LiRbS2Zn (No. 15), (100) in-plane biaxial strain of +4.5%, no out-of-plane cell relaxation by PET-MAD-S 1.6 (machine-learned potential) => ΔE vs. the undeformed cell 21.93 meV/atom, direction-averaged in-plane stress σ_ip (positive for tension) 3.189 GPa